crystal	functional	result
Pd deposited on Pd(100) at 480 K at a rate of 0.1 ML/s	PBE	terrace migration barrier 0.730 eV
Cu deposited on Cu(100) at 380 K at a rate of 1.5 ML/s	VASP (PBE)	terrace migration barrier 0.547 eV; log10 of the number of islands per cm² 12.71; bare seed fraction at 1 ML 27.8 %; fraction of atoms exchanged into the seed layer 0.0 %